DFT results

crystal & symmetry & theory & result \\
\hline
Ba$_4$Zr$_2$HfTiO$_{12}$ & I4mm & r²SCAN & ρ$_{calc}$ 6.708 g cm⁻³; mean NN distance 2.216 Å; lattice parameter along the a axis 8.284 Å; unit cell dimension c 8.298 Å; average distance from Ti to its 5 nearest neighbors 2.001 Å; average distance from Hf to its 5 nearest neighbors 2.064 Å \\
Al$_3$GaAs$_4$ (aluminum gallium arsenide) & P$\bar{4}$3m & PBE & ρ$_{calc}$ 3.961 g cm⁻³; mean NN distance 2.483 Å; lattice parameter along the a axis 5.737 Å; average distance from Al to its 4 nearest neighbors 2.481 Å; average distance from Ga to its 4 nearest neighbors 2.493 Å \\
Cd3MgZn2Te6 & P31m & PBEsol & ρ$_{calc}$ 5.459 g cm⁻³; mean NN distance 2.704 Å; lattice parameter along the a axis 7.753 Å; unit cell dimension c 7.350 Å; average distance from Zn to its 4 nearest neighbors 2.653 Å; average distance from Mg to its 4 nearest neighbors 2.817 Å \\
Cd$_4$SeS$_3$ & P$\bar{4}$3m & PBE & ρ$_{calc}$ 4.806 g cm⁻³; mean NN distance 2.588 Å; lattice parameter along the a axis 5.999 Å; average distance from S to its 4 nearest neighbors 2.578 Å; average distance from Se to its 4 nearest neighbors 2.659 Å \\
Sc-Hf-Cu-Ag compound Sc$_2$Hf$_2$Cu$_3$Ag & I4mm & PBEsol & ρ$_{calc}$ 8.999 g cm⁻³; mean NN distance 2.781 Å; lattice parameter along the a axis 4.565 Å; unit cell dimension c 13.20 Å; average distance from Cu to its 14 nearest neighbors 2.996 Å; average distance from Ag to its 14 nearest neighbors 3.027 Å \\
LaYTaNbO$_8$ & C2 & PBEsol & ρ$_{calc}$ 6.822 g cm⁻³; mean NN distance 1.967 Å; lattice parameter along the a axis 7.067 Å; b-axis lattice constant 11.14 Å; unit cell dimension c 5.084 Å; lattice parameter β (conventional cell) 130.0 deg \\
Ge₂Sb₂SeSTe₃ & Cm & PBEsol & ρ$_{calc}$ 5.842 g cm⁻³; mean NN distance 2.695 Å; lattice parameter along the a axis 13.08 Å; b-axis lattice constant 5.784 Å; unit cell dimension c 9.309 Å; lattice parameter β (conventional cell) 134.6 deg \\
Hf$_2$ZrTiO$_8$ (hafnium zirconium titanium oxide) & Pmmm & r²SCAN & ρ$_{calc}$ 7.164 g cm⁻³; mean NN distance 2.035 Å; lattice parameter along the a axis 3.169 Å; b-axis lattice constant 6.734 Å; unit cell dimension c 6.778 Å; average distance from Ti to its 6 nearest neighbors 2.014 Å \\
Cd$_3$ZnTeSSe$_2$ & Cm & LDA & ρ$_{calc}$ 5.682 g cm⁻³; mean NN distance 2.467 Å; lattice parameter along the a axis 8.418 Å; b-axis lattice constant 8.400 Å; unit cell dimension c 5.953 Å; lattice parameter β (conventional cell) 90.61 deg \\
W$_4$Al$_4$Bi$_3$Sb (tungsten aluminum bismuth antimonide) & Imm2 & PBE & ρ$_{calc}$ 11.90 g cm⁻³; mean NN distance 2.785 Å; lattice parameter along the a axis 4.974 Å; b-axis lattice constant 9.954 Å; unit cell dimension c 8.975 Å; average distance from Bi to its 10 nearest neighbors 2.956 Å \\
Sr$_6$SnPbO$_2$ (strontium tin lead oxide) & Fm$\bar{3}$m & PBE & ρ$_{calc}$ 5.233 g cm⁻³; mean NN distance 2.813 Å; lattice parameter along the a axis 10.39 Å; average distance from Pb to its 12 nearest neighbors 3.673 Å; average distance from Sn to its 12 nearest neighbors 3.673 Å \\
Fe$_4$AlGaO$_8$ (iron aluminum gallium oxide) & F$\bar{4}$3m & PBEsol & ρ$_{calc}$ 5.206 g cm⁻³; mean NN distance 1.891 Å; lattice parameter along the a axis 8.299 Å; average distance from Al to its 4 nearest neighbors 1.790 Å; average distance from Ga to its 4 nearest neighbors 1.861 Å \\